Simulation summary

* CaNd3Ru4O12(12-1) surface (Pm, No. 6): r²SCAN surface energy σ 1.5 J/m²
* NiIn3V4O16 (P-1): r2SCAN+U ΔH_f -2.1 eV per atom
* Ir2Si (Pnma, No. 62), neutral Ir vacancy defect, Ir-rich: r²SCAN E_form 0.9 eV
* Na2BiCu4O8 (Ibam, No. 72): r²SCAN lowest energy among non-FM spin configurations, referenced to FM -5 meV per magnetic atom